Calculated properties

compound	space group	method	lowest zone-center optical phonon frequency (negative if imaginary) [cm⁻¹]
ordered Ge0.5Si0.5O2	I-4	PBE	146.5
Ir3In	Pm-3m	r2SCAN	93.48